According to PBE, RhTbSi₃ [I4mm] (biaxial ε∥ = +1.5%, (001) plane) has an average DOS within approximately ±0.2 eV of the Fermi level of 1.083 states/eV per atom, a DOS spin polarization near EF of -71.59 %, a largest atomic spin magnetic moment of 5.676 μB, a strain energy per atom of 4.125 meV atom⁻¹ and a mean in-plane stress σ∥ (positive = tensile) of 2.619 GPa.

According to LDA, Cu₂Ge₂Se₃Te [Pm] (in the unit cell of Sn₂Ge₂Se₃Te) has an average DOS within approximately ±0.2 eV of the Fermi level of 0.530 states/eV per atom.

According to AM05, Hf₄C₃N [R-3m] (biaxial ε∥ = +0.5%, (0001) plane) has an average DOS within approximately ±0.2 eV of the Fermi level of 0.148 states/eV per atom.

According to r2SCAN+rVV10, 3R-tantalum disulfide (relaxed from R3m polymorph 1) has an average DOS within approximately ±0.2 eV of the Fermi level of 0.699 states/eV per atom and an average band velocity magnitude at EF of 2.873 10⁵ m/s.

According to WC, MoW [Imma] has an average DOS within approximately ±0.2 eV of the Fermi level of 0.539 states/eV per atom and an average band velocity magnitude at EF of 7.222 10⁵ m/s.

At the SCAN level, iron(II) sulfide (FeS) [P6₃/mmc] shows an average DOS within approximately ±0.2 eV of the Fermi level of 0.644 states/eV per atom and an average band velocity magnitude at EF of 2.894 10⁵ m/s.

At the vdW-DF level, Ti₂ZrHfSi₄ [Pm] (biaxial ε∥ = +3%, (010) plane) shows an average DOS within approximately ±0.2 eV of the Fermi level of 0.361 states/eV per atom, a strain energy per atom of 21.53 meV atom⁻¹ and a mean in-plane stress σ∥ (positive = tensile) of 6.274 GPa.

According to PBEsol, Fe₂RuBiO₆ [R3] (remark: doubtful) has an average DOS within approximately ±0.2 eV of the Fermi level of 0.537 states/eV per atom, a DOS spin polarization near EF of -81.06 % and a largest atomic spin magnetic moment of 3.552 μB.

At the SCAN level, Mo₇Ag [Im-3m] shows an average DOS within approximately ±0.2 eV of the Fermi level of 0.809 states/eV per atom.

According to PBE, VTaCSi [R3m] (under an applied pressure of 5 GPa) has an average DOS within approximately ±0.2 eV of the Fermi level of 0.900 states/eV per atom and an average band velocity magnitude at EF of 3.475 10⁵ m/s.

At the PBE level, PdTiSi₂ [Pmc2₁] shows an average DOS within approximately ±0.2 eV of the Fermi level of 0.441 states/eV per atom.

According to PBEsol, half-Heusler MnIrSb (+2.4% axial strain along [001] at fixed cross-section) has an average DOS within approximately ±0.2 eV of the Fermi level of 0.483 states/eV per atom, an average band velocity magnitude at EF of 4.083 10⁵ m/s, a DOS spin polarization near EF of 51.05 %, a largest atomic spin magnetic moment of 3.264 μB, a strain energy per atom of 6.631 meV atom⁻¹ and an axial stress under uniaxial loading (tensile positive) of 4.684 GPa.

According to PBEsol+D3(BJ)+SOC, AlCuAg [Imm2] (under an applied pressure of 1.5 GPa) has an average DOS within approximately ±0.2 eV of the Fermi level of 0.222 states/eV per atom and an average band velocity magnitude at EF of 10.96 10⁵ m/s.

According to GFN1-xTB (tight binding), Ge [Ia-3] (at 3 GPa) has an average DOS within approximately ±0.2 eV of the Fermi level of 0.172 states/eV per atom.

According to r²SCAN, InCu [R-3m] has an average DOS within approximately ±0.2 eV of the Fermi level of 0.347 states/eV per atom, an average band velocity magnitude at EF of 12.54 10⁵ m/s and an energy difference ΔE with respect to the Imma phase of 78.23 meV atom⁻¹.

At the rev-vdW-DF2 level, NbMoSe₂Te₂ [P3m1] shows an average DOS within approximately ±0.2 eV of the Fermi level of 0.581 states/eV per atom.